First-principles data

PBEsol gives an (010)-oriented 180° domain boundary in polar orthorhombic HfO₂, space group Pca2_1 (with the tetragonal pattern reversed and the polar layers shifted by half a cell, at +1% biaxial strain across the polar axis) (remark: not checked against measurements; the cell's two walls differ) a domain wall energy of 354.6 mJ/m² and a rigid-wall hopping barrier for one step, O staying in its cation tetrahedron of 553.1 mJ/m². PBEsol gives an (100)-oriented 180° domain boundary in polar orthorhombic Hf₀.₅Zr₀.₅O₂, space group Pca2_1 (with the tetragonal pattern kept and the polar layers in register, cations ordered in planes that alternate along c, at -2% biaxial strain across the polar axis) (remark: not checked against measurements) a domain wall energy of 255 mJ/m², a rigid-wall hopping barrier for one step, O staying in its cation tetrahedron of 81.6 mJ/m² and a polarization discontinuity across the wall, O retained in its cation tetrahedron of 121.3 μC/cm2. LDA on r2SCAN+rVV10 geometries predicts that an (010)-oriented 180° domain boundary in polar orthorhombic ZrO₂, space group Pca2_1 (with the tetragonal pattern reversed and the polar layers shifted by half a cell, at +2% biaxial strain across the polar axis) (remark: not checked against measurements) has a domain wall energy of 257.9 mJ/m² and a rigid-wall hopping barrier for one step, O staying in its cation tetrahedron of 332.9 mJ/m². r²SCAN predicts that the (11-20) 180° domain wall in R3c LiTaO₃ (Y-wall, +1% biaxial strain in the plane normal to the polar axis) (remark: not checked against measurements) has a domain wall energy of 77.5 mJ/m², a Peierls energy barrier for one-step translation of the whole domain wall of 19.8 mJ/m² and a polarization jump across the domain wall of 117.7 μC/cm2. PBEsol gives the 180° domain wall on the (31-40) plane in wurtzite ZnO (IDB* domain wall, kink-to-kink distance 3½ cells, elementary step carried by the kinks already present) (remark: not checked against measurements) a domain wall energy of 178.6 mJ/m², a Peierls energy barrier for one-step translation of the whole domain wall of 63.6 mJ/m² and a polarization jump across the domain wall of 170.6 μC/cm2. PBEsol predicts that the 180° domain wall on the (11-20) plane in wurtzite ZnS (armchair IDB, -4% biaxial strain in the c-plane) (remark: not checked against measurements) has a domain wall energy of 246.2 mJ/m², a Peierls energy barrier for one-step translation of the whole domain wall of 188.7 mJ/m² and a polarization jump across the domain wall of 144.9 μC/cm2.